First-principles data

Q: What does DFT (PBEsol) give for the (100) surface plane of CsBeF3 (P2_12_12_1) (9.6 Å film)?
A: The average distance from each atom to its closest neighbor is 1.798 Å, the separation of the film's two opposite outermost atomic planes is 7.459 Å and the smallest interatomic separation is 1.460 Å.

Task: estimate the DFT (PBEsol) result for a film with its surfaces parallel to the (100) planes of CaFeNiAs2 (about 8 Å thick, with Bi for the outermost As).
Answer: average distance from each atom to its closest neighbor 2.441 Å, out-of-plane distance between the outermost atoms 7.558 Å and nearest-neighbour distance from a substitution site to the rest of the slab 2.595 Å

Q: What does hybrid DFT (HSE06) give for the (010) surface plane of Cs2Tl3Cl5 (C2/m) (4.6 Å film)?
A: The average distance from each atom to its closest neighbor is 3.020 Å, the separation of the film's two opposite outermost atomic planes is 2.409 Å and the smallest interatomic separation is 2.931 Å.

Task: estimate the DFT (r2SCAN) result for the (11-20) surface plane of Sc4Au2AgGa (R-3m) (4.7 Å film).
Answer: average distance from each atom to its closest neighbor 2.737 Å, separation of the film's two opposite outermost atomic planes 2.645 Å and smallest interatomic separation 2.675 Å

Task: estimate the DFT (r2SCAN) result for the (110) surface plane of NiAu2Sn4 (C2/m) (7.7 Å film).
Answer: average distance from each atom to its closest neighbor 2.570 Å, separation of the film's two opposite outermost atomic planes 5.250 Å and smallest interatomic separation 2.480 Å

Task: estimate the DFT (r2SCAN) result for the (110) surface plane of Sn5Te6 (C2/m) (6.2 Å film).
Answer: average distance from each atom to its closest neighbor 2.921 Å, separation of the film's two opposite outermost atomic planes 5.154 Å and smallest interatomic separation 2.881 Å

Q: What does DFT (r2SCAN) give for the (11-20) surface of Ti4SnBiN2 (P-6m2) (4.8 Å film)?
A: The average distance from each atom to its closest neighbor is 2.218 Å, the separation of the film's two opposite outermost atomic planes is 4.403 Å and the smallest interatomic separation is 1.966 Å.

Q: What does DFT (r2SCAN) give for the (11-20) surface plane of HfTi2C2N (P3m1) (9.3 Å film)?
A: The average distance from each atom to its closest neighbor is 2.078 Å, the separation of the film's two opposite outermost atomic planes is 7.901 Å and the smallest interatomic separation is 1.993 Å.

Q: What does DFT (r2SCAN) give for the (100) surface plane of BaMgCuAs2 (I-4m2) (6.3 Å film)?
A: The average distance from each atom to its closest neighbor is 2.625 Å, the separation of the film's two opposite outermost atomic planes is 4.903 Å and the smallest interatomic separation is 2.335 Å.

Q: What does DFT (r2SCAN) give for the (100) surface of La2ScGe2 (P4/mbm) (7.5 Å film)?
A: The average distance from each atom to its closest neighbor is 2.845 Å, the separation of the film's two opposite outermost atomic planes is 6.415 Å and the smallest interatomic separation is 2.583 Å.

Task: estimate the DFT (r2SCAN) result for the (10-11) surface plane of Ca4Pt2Pd (R-3m) (8.3 Å film).
Answer: average distance from each atom to its closest neighbor 2.839 Å, separation of the film's two opposite outermost atomic planes 7.364 Å and smallest interatomic separation 2.744 Å

Q: What does DFT (r2SCAN) give for the (001) surface plane of Zr3CoGe2 (Pnma) (5.2 Å film)?
A: The average distance from each atom to its closest neighbor is 2.516 Å, the separation of the film's two opposite outermost atomic planes is 3.687 Å and the smallest interatomic separation is 2.349 Å.

Q: What does DFT (r2SCAN) give for the (101) surface plane of Ca5Zn4Ga (P4/mmm) (3.5 Å film)?
A: The average distance from each atom to its closest neighbor is 2.866 Å, the separation of the film's two opposite outermost atomic planes is 3.703 Å and the smallest interatomic separation is 2.459 Å.

Task: estimate the DFT (PBEsol) result for a film with its surfaces parallel to the (100) planes of PtSiS (about 9 Å thick, with Se for the outermost S).
Answer: average distance from each atom to its closest neighbor 2.246 Å, out-of-plane distance between the outermost atoms 7.611 Å and nearest-neighbour distance from a substitution site to the rest of the slab 2.361 Å

Q: What does DFT (r2SCAN) give for the (001) surface of PdNi2P (Cmcm) (9.7 Å film)?
A: The average distance from each atom to its closest neighbor is 2.245 Å, the separation of the film's two opposite outermost atomic planes is 8.668 Å and the smallest interatomic separation is 2.146 Å.

Task: estimate the DFT (PBEsol) result for the (11-20) surface plane of CsSrBiBr6 (P312) (11.5 Å film).
Answer: average distance from each atom to its closest neighbor 2.901 Å, separation of the film's two opposite outermost atomic planes 10.85 Å and smallest interatomic separation 2.675 Å

Q: What does DFT (r2SCAN) give for the (11-20) surface plane of HfTaNb2C4 (R3m) (6.3 Å film)?
A: The average distance from each atom to its closest neighbor is 2.113 Å, the separation of the film's two opposite outermost atomic planes is 4.768 Å and the smallest interatomic separation is 2.056 Å.

Q: What does DFT (PBEsol) give for a film with its surfaces parallel to the (10-10) planes of ScPd2Sn (about 12 Å thick (on the ordered crystal's own axes), with Ag for the outermost Pd)?
A: The average distance from each atom to its closest neighbor is 2.694 Å, the out-of-plane distance between the outermost atoms is 10.37 Å and the nearest-neighbour distance from a substitution site to the rest of the slab is 2.730 Å.

Task: estimate the DFT (PBEsol) result for a film with its surfaces parallel to the (110) planes of Y3Pt2Ni (about 12 Å thick ({110} on the underlying cubic axes), with Au for the outermost Pt).
Answer: average distance from each atom to its closest neighbor 2.842 Å, out-of-plane distance between the outermost atoms 9.922 Å and nearest-neighbour distance from a substitution site to the rest of the slab 2.943 Å

Q: What does DFT (r2SCAN) give for the (110) surface plane of TiTaIn2 (P4/mmm) (4.1 Å film)?
A: The average distance from each atom to its closest neighbor is 2.891 Å, the separation of the film's two opposite outermost atomic planes is 2.378 Å and the smallest interatomic separation is 2.720 Å.

Task: estimate the DFT (r2SCAN) result for the (001) surface of Mg4CuGa (C2/c) (4.8 Å film).
Answer: average distance from each atom to its closest neighbor 2.597 Å, separation of the film's two opposite outermost atomic planes 3.897 Å and smallest interatomic separation 2.414 Å

Task: estimate the DFT (r2SCAN) result for the (101) surface plane of TaSn2 (I4/mcm) (8.6 Å film).
Answer: average distance from each atom to its closest neighbor 2.782 Å, separation of the film's two opposite outermost atomic planes 7.192 Å and smallest interatomic separation 2.684 Å

Q: What does hybrid DFT (HSE06) give for the (001) surface plane of tetragonal lithium yttrium tetrafluoride (8.0 Å film)?
A: The average distance from each atom to its closest neighbor is 1.965 Å, the separation of the film's two opposite outermost atomic planes is 7.199 Å and the smallest interatomic separation is 1.886 Å.

Q: What does DFT (r2SCAN) give for the (100) surface plane of Cu5Sn (Cmmm) (3.8 Å film)?
A: The average distance from each atom to its closest neighbor is 2.463 Å, the separation of the film's two opposite outermost atomic planes is 2.914 Å and the smallest interatomic separation is 2.394 Å.